Crystal, Case, Functional, Remark, Result
gaseous SeCl(NiPr2)⁺, "doublet, cation of: chloro(diisopropylamido)selenium", ωB97X-D3(BJ), the ion is at best metastable, zero point energy (ZPE) 5.394 eV
w-AlN, "Ga on the Al site complexed with Hf on the Al site, charge 0, spin 1/2, about C1 symmetry, nucleus: Al with 4 N at 1.87 to 1.90 Å, 5.33 Å from the atom with the most spin", PBEsol on HSE06 geometries, the isotropic part lacks core polarization, isotropic hyperfine parameter a for ²⁷Al 32.4 MHz; b(²⁷Al) = (A∥ − A_iso)/2 1.01 MHz